Calculated properties

| compound | space group | system | functional | DFT-RPBE adsorption energy Ead of molecularly adsorbed H2 [eV] |
|---|---|---|---|---|
| hexagonal NiPdSi | P-62m, hexagonal | (11-21)-oriented surface | RPBE | -0.29 |